Calculated properties

Within PBEsol on HSE06 geometries, the N_Ge–O_i pair in α-Ge (at the measured lattice, charge 0, spin 1/2, about C1 symmetry, nucleus: Ge with 4 Ge at 2.45 Å, 4.01 Å from the atom with the most spin) (remark: the isotropic part lacks core polarization) is found to have an isotropic ⁷³Ge hyperfine constant of -16.2 MHz and an anisotropic ⁷³Ge hyperfine coupling constant b (A∥ = a + 2b) of -1.63 MHz. The Hf_Ge–Si_Ge pair in alpha-quartz GeO2 (P3121) (charge +1, spin 1/2, about C1 symmetry, nucleus: Ge with 4 O at 1.73 to 1.76 Å, 3.48 Å from the atom with the most spin) was studied in DD-PBE0 on HSE06 geometries (remark: HSE06, which gave the structure, may spread the hole too far; the isotropic part lacks core polarization), where its isotropic ⁷³Ge hyperfine constant equals 2.51 MHz and its anisotropic ⁷³Ge hyperfine coupling constant b (A∥ = a + 2b) equals -0.09 MHz.